## lone NH3 molecule on a substrate-free, pristine SiO2 sheet with the hexagonal bilayer structure, in its physisorption well
r2SCAN+rVV10 results
maximum displacement magnitude u_max among sheet atoms: 0.02 Å
total spin moment M_s: 0.00 μB

## Al(C2H5)Cl2_ads → Al(C2H5)Cl_ads + Cl_ads on aluminum-terminated RuAl(100)
harmonic transition-state theory on rev-vdW-DF2 results
remark: this method missed its lab check on barriers
base-10 logarithm of the forward reaction rate constant in s⁻¹ at 200 °C: 7.5
base-10 logarithm of the forward reaction rate constant in s⁻¹ at 300 °C: 8.5
base-10 logarithm of the forward reaction rate constant in s⁻¹ at 400 °C: 9.1
common logarithm of the rate constant of the back reaction in s⁻¹ per site, at 300 °C and unit coverages: 12.0
log10 of the reaction probability per gas-surface collision at 300 °C: 0.0

## otherwise clean Si(111)-(2×2) with adatoms, reaction H* + H* → H2(g) (recombinative desorption) at an adatom and the nearest rest atom (Ge-H and Ge-H), 1.54 nm² cell
HSE06-D3(BJ)//r2SCAN+rVV10 results
remark: r2SCAN+rVV10 missed its lab check on barriers; its electronic state is in doubt
barrier height: 1.78 eV
barrier for the back reaction of the adsorbed products: 0.62 eV

## gas-phase dissociative ionization e⁻ + Ir(acac)(C4H6) → Ir(acac) + 1,3-C4H6⁺ + 2 e⁻, acac: acetylacetonato, ligand: butadiene
B2GP-PLYP-D3(BJ)//ωB97X-D3(BJ) results
remark: not checked against measurements
E_th (thermochemical, 0 K): 13.22 eV

## dissociative (e,2e) reaction of gas-phase PbH leading to H⁺ and atomic Pb
ωB97M-V//ωB97X-D3(BJ) results
remark: not checked against measurements; an atom's spin-orbit lowering may be too small
E_th (thermochemical, 0 K): 15.43 eV

## low-density a-InGaZnO4 model with ρ = 5.53 g·cm⁻³, Ga atom (bonded to 4 O; to 6 O without the defect; 2.09 Å from the defect) at an O vacancy (charge +2; the missing O was bonded to 2 Ga and 1 Zn; nearest metals Ga at 1.8 Å, Zn at 2.0 Å, Ga at 2.1 Å, Ga at 3.3 Å and Ga at 3.7 Å)
HSE06 on r2SCAN geometries results
remark: such values missed their lab check; a learned potential made the glass
⁷¹Ga quadrupolar coupling constant C_Q: 20.5 MHz

## initially bare β-Si3N4(10-10), after replacing 2 N by 3 O at 1.5 places per nm², reaction 2 N(surface) + 3 H2O(g) → 3 O(surface) + 2 NH3(g), 1.32 nm² cell
rev-vdW-DF2//r2SCAN+rVV10 results
remark: not checked against measurements; a rebuilt layer, which a real surface needn't reach
coverage-averaged reaction energy, 0 → this coverage: -6.96 eV
average reaction energy from 0.8 per nm² to this coverage: -7.14 eV

## Si-I, Ru interstitial (Ru_i), in its lowest form at each charge
DFT (r2SCAN) results
relaxation volume in charge state 0: 2.2 Å^3
slope of the defect formation energy versus biaxial strain in the (001) plane (tensile positive) for charge state 0: -17 meV/%
∂E_form/∂ε for [110] uniaxial loading with free lateral relaxation, tensile strain positive, charge 0: -8 meV/%

## cubic Rh (space group Fm-3m), cadmium on the rhodium sublattice at the γ_us configuration for (111) slip by 1/6[11-2]
PBEsol on r2SCAN geometries results
remark: not checked against measurements
segregation energy at the site closest to the fault plane (negative = bound): -0.212 eV

## CCHCHO on Cu(111)
optB88-vdW//rev-vdW-DF2 results
remark: the same calculation in rev-vdW-DF2 missed its lab check
formation energy (gas-phase references: CH4, H2O, H2): 4.98 eV

## a Se vacancy with added 2 F near the interface of amorphous HfO2 on monolayer WSe2, 1.6 Å into the monolayer WSe2 from interface 1
r2SCAN+rVV10 results
remark: one site in one model; not checked against measurements
total detachment energy of 2 F to free atoms at unchanged charge state 0: 9.97 eV
total detachment energy of 2 F to free atoms at unchanged charge state -1: 10.04 eV
total detachment energy of 2 F to free atoms at unchanged charge state -2: 10.11 eV
binding energy (positive if bound) relative to 2 free F atoms (Fermi level at the VBM of monolayer WSe2): 9.97 eV
binding energy (positive if bound) relative to 2 free F atoms (Fermi level at mid-gap of monolayer WSe2): 9.97 eV
binding energy (positive if bound) relative to 2 free F atoms (Fermi level at the CBM of monolayer WSe2): 10.06 eV

## Co substituting for Si at the (011) twin boundary in C54 TiSi2, 3.53 solute atoms per nm², with a the shortest axis and c the longest
DFT (PBEsol) results
remark: the functionals differ on the solute's moment
μ(Co solute): 0.08 μB

## clean molybdenum (110) surface, hexamethyldisilazane adsorbed, 1.12 nm² cell, gas at 10 Pa
transition-state theory on r2SCAN+rVV10 results
log10 of the equilibrium fractional coverage by the intact molecule at 250 °C, ignoring reactions: -4.9

## gas-phase ligand exchange Cu(iPr-amd) + AlH(CH3)2 → CuH + Al(iPr-amd)(CH3)2, iPr-amd: N,N'-diisopropylacetamidinate
transition-state theory with Eckart tunneling on ωB97M-V//ωB97X-D3(BJ) results
remark: not checked against measurements; in ωB97M-V at 300 °C it's limited by collisions, so only an upper bound; overstated, as the saddle lies below the reactants
high-pressure-limit log₁₀(reaction efficiency per collision) at 100 °C: 0.0
high-pressure-limit log₁₀(reaction efficiency per collision) at 200 °C: 0.0
high-pressure-limit log₁₀(reaction efficiency per collision) at 300 °C: 0.0
high-pressure-limit log₁₀(reaction efficiency per collision) at 400 °C: 0.0

## Cr-substituted polar orthorhombic ZrO2 with Cr on 6.25% of cation sites and 1.56% of the O sites vacant to compensate it, stress-free, one quasi-random Zr30Cr2O63 cell, single domain, axis 1 the long one and 3 along the polarization as counted from fluorite
DFT (PBEsol) results
remark: not checked against measurements
e33: -1.57 C/m²
e31: -1.15 C/m²
e32: -1.49 C/m²
e15: -0.17 C/m²
e24: 0.69 C/m²

## gas-phase DEA channel SbH2(NH2) + e⁻ → SbH2⁻ + NH2
B2GP-PLYP-D3(BJ)//ωB97X-D3(BJ) results
remark: not checked against measurements
E_th (thermochemical, 0 K): 1.27 eV

## third transition state in the aqueous cleavage of the Ge-O bond of Ge(OH)3-OSi(OH)3 (a cluster model of SiGe's oxide) by H2O2 (keeping its O-O bond), 3 further explicit waters, etchant at 1 mol/L, associative path; at this point: Ge-O breaks
B3LYP-D4/C-PCM results
d(Ge–O) for the bond to the leaving group: 2.333 Å
absolute value of the imaginary frequency: 63 1/cm

## CuSe2 (space group Pnnm), r2SCAN structure, axes c < a < b
DFT (PBEsol) results
G/A (ballistic) across (111): 0.570 ×10¹⁵ S/m²

## elementary step MoO(NH2)(OH)* → MoO(NH)(OH)* + H* on β-Mo2N(001) (Mo/N termination)
RPBE//rev-vdW-DF2 results
remark: this method puts whole depositions too far uphill
reaction energy with each species adsorbed separately: 0.11 eV

## oxygen vacancy near the interface between nitrided SiO2 and the polar faces of 4H-SiC, 5.4 Å into the amorphous SiO2 from interface 2, the C face, (000-1), of 4H-SiC against nitrided SiO2, at a site bonded to 2 Si
TASK results
remark: one site in one model; shallow levels aren't counted; a lower state of another sort isn't counted
stable charge state at the VBM of 4H-SiC: 2 e
stable charge state for E_F at the 4H-SiC conduction band minimum: 0.00 e

## gas-phase reaction Nb(NtBu)Cl3 → Nb(NtBu)Cl2 + Cl
PBE0-D3(BJ) results
remark: not checked against measurements
bond dissociation enthalpy, ΔH_298: 444.9 kJ/mol
molar reaction entropy Δ_rS_m at 298 K and 1 bar: 164 J/(mol K)

## OH-terminated amorphous Al2O3 (7.2 OH nm⁻²), reaction O-H* + CoCp(CO)2 → O-Co(CO)2* + CpH (CoCp(CO)2 = dicarbonyl(cyclopentadienyl)cobalt), 1.11 nm² cell
HSE06-D3(BJ)//r2SCAN+rVV10 results
remark: r2SCAN+rVV10 missed its lab check on barriers; one patch of a glass that a learned potential made; the slab has a lower form
apparent activation energy relative to the separated reactants: 0.70 eV

## a-InGaZnO (In:Ga:Zn = 4:2:3), Zn atom (bonded to 4 O; to 5 O without the defect; 2.73 Å from the defect) at an O vacancy (charge 0; the missing O was bonded to 1 In, 1 Ga and 1 Zn; nearest metals In at 1.4 Å, Zn at 1.9 Å, Zn at 2.7 Å, Ga at 3.1 Å and In at 3.4 Å)
DFT (r2SCAN) results
remark: such values missed their lab check; a learned potential made the glass
⁶⁷Zn quadrupole coupling constant (C_Q): 40.0 MHz
quadrupolar asymmetry parameter η_Q: 0.28

## gas-phase dissociative ionization e⁻ + ScCl3(SMe2) → ScCl3⁺ + Me2S + 2 e⁻
PBE0-D3(BJ)//ωB97X-D3(BJ) results
remark: not checked against measurements
E_th (thermochemical, 0 K): 12.11 eV

## amorphous In-Ga mixed oxide with a molar In-to-Ga ratio of 1:1, In atom (with a share of the trapped electrons; neighbours O at 2.14, 2.20, 2.31, 2.52 and 2.54 Å; nearest metal In at 3.04 Å; 2.67 Å from the defect) at interstitial H (charge -1; as a hydroxyl; nearest metals In at 2.4 Å, Ga at 2.5 Å, In at 2.5 Å, In at 2.7 Å and Ga at 3.0 Å)
DFT (r2SCAN) results
remark: such values missed their lab check, which had only other elements; a learned potential made the glass; metals trap two of the electrons, and in HSE06 such forms are almost never as stable as charge +1; includes a lasting rearrangement of the glass; the sign means little, as η is near 1
¹¹⁵In C_Q: 289 MHz
quadrupolar asymmetry parameter η_Q: 1

## (111)-oriented fcc Cu/fcc Rh bimetallic interface, listed from the bottom up, matched at 16:13 surface cells, strained by up to 2.2%, each crystal's close-packed rows turned from the last one's by 14°
PBEsol + Landauer transport results
remark: the same calculation in r2SCAN missed its lab check; an idealized interface
RA product: 0.469 fΩ m²
⟨R⟩ for electrons impinging from the bottom Cu lead: 22.2 %
mean reflection coefficient for electrons arriving from the top Rh layer: 59.4 %
Landauer conductance per unit area: 0.8705 ×10¹⁵ S/m²

## wz-Al0.67Sc0.33N:Ca,Si with 8.33% Ca and 8.33% Si as percentages of all cation sites, stress-free, one quasi-random Al24Sc16Si4Ca4N48 cell, single domain
DFT (LDA) results
remark: not checked against measurements
e33: 2.94 C/m²
e31: -0.71 C/m²
e15: -0.28 C/m²
effective thin-film piezoelectric coefficient e31,f: -3.08 C/m²

## a-InGaZnO (In:Ga:Zn = 1:3:2), O atom (neighbours Ga at 1.88 Å (which has 3 O), Ga at 1.96 Å (4 O), In at 2.24 Å (6 O), In at 2.43 Å (6 O); 2.19 Å from the defect) at an O vacancy holding one H (charge +1; as H on metal; the missing O was bonded to 2 Ga and 1 Zn; nearest metals Ga at 1.7 Å, Zn at 1.9 Å, Ga at 2.1 Å, Ga at 2.9 Å and In at 3.5 Å)
r2SCAN ΔSCF results
remark: not checked against measurements; a learned potential made the glass; without the cell's charged background, about 0.2 eV higher per unit of positive charge
ΔBE(O 1s) relative to the O mean in the defect-free film: 0.56 eV

## beta-Ga2O3 (space group C2/m), Li–N complex (LiGa–NO), charge 0, at a 6-fold site of Ga and a 3-fold site of O, C1 symmetry
HSE06 at r2SCAN's lattice results
N–O bond length at the defect: 1.349 Å
interatomic distance d_Li–O from the defect Li, averaged over 2 adjacent O atoms: 1.957 Å

## cyclo[CH2CH2CH2CH2CHCH] adsorbed on Ru(10-15)
detailed balance with unit sticking on RPBE//rev-vdW-DF2 results
remark: the same calculation in rev-vdW-DF2 missed its lab check on binding energies
log10 k_des(200 °C) in s⁻¹: 10.5
log10 k_des(300 °C) in s⁻¹: 11.7
log10 k_des(400 °C) in s⁻¹: 12.4

## Si3H8* → SiH3SiH2* + SiH3* step on the ScSi(010) slab with Sc and Si in its terminating layer (bulk axis order c < a < b)
optB88-vdW//rev-vdW-DF2 results
remark: not checked against measurements
reaction energy with each species adsorbed separately: -0.70 eV

## OH-terminated amorphous TiO2 (4.1 OH nm⁻²), bis(tert-butylimido)bis(dimethylamido)molybdenum adsorbed, 1.46 nm² cell
ωB97M-V//r2SCAN+rVV10 results
remark: not checked against measurements; one patch of a glass that a learned potential made
E_ads of the molecule (negative = bound): -2.00 eV